ordered Mg0.75Cd0.25Te (P-43m), Ti interstitial (Ti_i), chemically ordered alloy by HSE06 -> distance between Ti and its nearest neighbor Te in the +3 charge state 2.69 Å, distance between Ti and its nearest neighbor Te in the +2 charge state 3.05 Å